Simulation summary

With MACE-MPA-0 (machine-learned potential), we obtain for rhombohedral KO$_{2}$Sc (space group R$\bar{3}$m, No. 166) (+1.6% biaxial strain in the (0001) plane) (remark: without LO-TO splitting) a highest optical phonon frequency at Γ of 487 cm-1.
With SevenNet-l3i5 (machine-learned potential), we obtain for Pb2GeS3 (space group P-3m1) (+2.4% biaxial strain in the (0001) plane, other dimensions held) an E$_{strained}$ − E$_{unstrained}$ of 10.98 meV atom⁻¹ and an average of the two in-plane principal stresses (tension taken as positive) of 2.833 GPa.
Calculations on hexagonal Ag2O (space group P-3m1) with GGA-PBE yield an electronic DOS g(E$_{F}$) of 0.695 states/eV per atom and an average Fermi velocity of 3.495 10⁵ m/s.
Calculations on cubic AlN$_{4}$Ti$_{3}$ (space group Pm$\bar{3}$m, No. 221) (on the lattice of Sc3AlN4) with WC yield a DOS within ~0.2 eV of E$_{F}$ of 0.474 states/eV per atom and a maximum atom-resolved spin moment of 0.000 Bohr magnetons.
Calculations on Ru (ruthenium) (+2% biaxial strain in the (0001) plane) with r2SCAN meta-GGA yield a DOS within ~0.2 eV of E$_{F}$ of 0.799 states/eV per atom and an average Fermi velocity of 6.546 10⁵ m/s.
Calculations on hexagonal As$_{2}$LaRu$_{3}$ (space group P6/mmm, No. 191) (+1.6% biaxial strain in the (0001) plane) with DFT-LDA yield a DOS within ~0.2 eV of E$_{F}$ of 0.656 states/eV per atom.
Calculations on rhombohedral ReSSe (space group R3m, No. 160) with RPBE (remark: doubtful: it includes the strain energy of another functional's geometry) yield a formation enthalpy of -0.06 eV/atom.
With r2SCAN meta-GGA, we obtain for monoclinic AgCuZr$_{4}$ (space group C2/m, No. 12) (+1.5% biaxial strain in the (010) plane) a DOS within ~0.2 eV of E$_{F}$ of 0.602 states/eV per atom, an E$_{strained}$ − E$_{unstrained}$ of 4.830 meV atom⁻¹ and an average of the two in-plane principal stresses (tension taken as positive) of 2.599 GPa.